Calculated properties

When RbLiCd3O4 in #8 is calculated with r²SCAN, the energy of formation is -1.38 eV/atom. When downeyite (selenious anhydride) (-3% biaxial strain parallel to (001)) is calculated with rVV10 (remark: without LO-TO splitting), the top optical phonon is 870 cm-1. When InAl2Ga3N6 in P1 is calculated with optB88-vdW (remark: doubtful: it includes the strain energy of another functional's geometry), the energy of formation is -0.87 eV/atom. When Sc2SbBi in P63/mmc is calculated with PET-OMat-S (machine-learned potential), the lowest optical phonon at the zone centre (negative if imaginary) is 52.64 cm⁻¹. When SrLa2S2F4 in #139 is calculated with r²SCAN, the hole mass (harmonic mean over directions) is 0.667 m_e. When barium nickel trioxide in #186 (under uniaxial strain of +1.6% in the [1-100] direction) is calculated with r²SCAN (remark: doubtful), the lowest optical phonon at the zone centre (negative if imaginary) is 29.49 cm⁻¹, the mean electronic relative permittivity is 5.520 and the long-wavelength refractive index (mean over directions) is 2.349. We ran r²SCAN on TaIrCoNi in #119 and found that its density is 15.26 g/cm³, its mean distance to the nearest neighbour is 2.628 Å, its lattice constant a is 3.716 Å, its lattice constant c is 7.733 Å and its mean distance from the Co site to its 12 nearest neighbours is 2.663 Å. When BaCdPt2O6 in #38 is calculated with r²SCAN, the static permittivity is 16.5. When Ti3N in #167 is calculated with r²SCAN, the volume is 13.8 Å³/atom. When SrPdH2 in #166 is calculated with PBEsol, the elastic constant C13 is 28.81 GPa, the elastic constant C33 is 53.15 GPa, the elastic constant C44 is 7.80 GPa, the Poisson's ratio (Hill average) is 0.363, the longitudinal speed of sound in a polycrystal is 3.360 km/s and the transverse speed of sound in a polycrystal is 1.558 km/s. We ran r2SCAN+D3(BJ) on CsRb7Te4 in #6 and found that its mean electron mass is 0.28 m_e. When magnesium boronitride in #176 is calculated with r²SCAN, the mean electron mass is 0.33 m_e. When K2TiH6 in P-62m is calculated with r²SCAN, the energy of formation is -0.32 eV/atom. When Co3CuAl2 in #99 is calculated with HSE06 (remark: doubtful: the cell isn't fully relaxed), the density of states within about 0.4 eV of the Fermi level is 0.288 states/eV per atom, the spin polarisation near the Fermi level is -27.66 % and the largest spin moment on one atom is 1.865 μB. We ran PBEsol on Cd6SeSTe4 in #5 (remark: doubtful: it relaxed to a cell whose proportions differ from the given one's by over 8%) and found that its energy of formation is -0.35 eV/atom. When PbCdSn2Sb4 in #82 (+0.8% biaxial strain parallel to (001)) is calculated with PBEsol, the density of states within about 0.2 eV of the Fermi level is 0.424 states/eV per atom, the energy relative to the unstrained cell is 0.380 meV/atom and the mean in-plane stress, positive in tension is 0.206 GPa. We ran vdW-DF2 on strontium superoxide in #15 and found that its density of states within about 0.4 eV of the Fermi level is 1.075 states/eV per atom. When NbBSe in #166 (under uniaxial strain of +0.75% in the [1-100] direction) is calculated with optB88-vdW, the density of states within about 0.2 eV of the Fermi level is 0.231 states/eV per atom. When CdIn3Ga8 in #115 is calculated with r²SCAN, the volume is 20.8 Å³/atom. We ran PBEsol on KNa2Au3BiSb in #160 and found that its lowest optical phonon at the zone centre (negative if imaginary) is 40.65 cm⁻¹. We ran PET-OMat-S (machine-learned potential) on Y3PdNiCuAl3 in #174 and found that its energy of formation is -0.66 eV/atom. When gallium(III) antimonide in #166 is calculated with PET-MAD-S 1.6 (machine-learned potential), the volume is 29.1 Å³/atom. When TbRu2B2 in I4/mmm is calculated with SevenNet-l3i5 (machine-learned potential), the volume is 14.2 Å³/atom. We ran PET-MAD-S 1.6 (machine-learned potential) on Zr2N2O in #139 and found that its lowest optical phonon at the zone centre (negative if imaginary) is 158.6 cm⁻¹, its mean lattice thermal conductivity at 300 K is 20.71 W/(m K), its lattice thermal conductivity across the c axis at 300 K is 23.42 W/(m K), its lattice thermal conductivity along the c axis at 300 K is 15.28 W/(m K) and its mean lattice thermal conductivity at 300 K with a single isotope of each element is 21.02 W/(m K).